DFT results

| compound | symmetry | functional | formation energy per atom [eV per atom] |
|---|---|---|---|
| Br24H32N8SiTe3 | Pm-3m | HSE06+D3 | -0.6 |
| As2Ba5O2 | Ima2 | r2SCAN+rVV10 | -2.0 |
| ZrCuGe | Pnma | r²SCAN | -0.6 |
| AsSSc | Pnma | r²SCAN | -1.5 |